DFT results

formula, symmetry, method, remark, E_f [eV atom⁻¹]
Hf4S6TeSe, Pm, r2SCAN+rVV10, doubtful: it includes the strain energy of another functional's geometry, -1.71
NiEr4Mg, F-43m, GGA-PBE, -, -0.22
ordered WS1.5Se0.5, P3m1, GGA-PBE, doubtful: it includes the strain energy of another functional's geometry, -0.79
MoBaSe4, I4_1/a, DFT-LDA, doubtful: it includes the strain energy of another functional's geometry, -0.75
Ru4GeSi3, R3, DFT-LDA, -, -0.57
CuCs2AsCl6, Fm-3m, SevenNet-0 (machine-learned potential), -, -1.24
ordered Sn0.125Si0.875, P3m1, TPSS, doubtful: it includes the strain energy of another functional's geometry, 0.10
Hf2N2O, Cmc2_1, GGA-PBE, -, -2.16